First-principles data

Fe at the Al position in monoclinic Al$_{7}$BN$_{8}$ (Cm, No. 8) (ordered alloy, Wyckoff position 4b, coordinated by 4 N at an average distance of 1.90 Å) was studied in HSE06, where its nearest-neighbor Fe-N distance (charge state -2) equals 2.01 Å and its off-center displacement of Fe (charge state -2) equals 0.34 Å. Fe at the C position in orthorhombic Si$_{2}$CN$_{4}$ (Aea2, No. 41) was studied in HSE06, where its nearest-neighbor Fe-N distance (charge state +1) equals 1.70 Å, its off-center displacement of Fe (charge state +1) equals 1.06 Å, its nearest-neighbor Fe-N distance (charge state 0) equals 1.70 Å, its off-center displacement of Fe (charge state 0) equals 1.06 Å, its nearest-neighbor Fe-N distance (charge state -1) equals 1.74 Å and its off-center displacement of Fe (charge state -1) equals 0.95 Å.